Computed values

1. MgCdZn<sub>2</sub>Te<sub>4</sub> (space group Cm), (010) surface, 4.4 Å thick film: GGA-PBEsol valence band maximum below the vacuum level 5.50 eV